Computed values

With binary-encounter-Bethe (BEB) theory on G0W0 levels//ωB97X-D3(BJ), we obtain for gaseous SeO2(OH) (name: hydroxodioxoselenium) (remark: not checked against measurements) an electron kinetic energy at the ionisation cross-section peak (E_peak) of 91 eV.

Calculations on gaseous PHF2 (name: difluorophosphine) with binary-encounter-Bethe (BEB) theory on G0W0 levels//ωB97X-D3(BJ) (remark: not checked against measurements) yield an electron kinetic energy at the ionisation cross-section peak (E_peak) of 96 eV.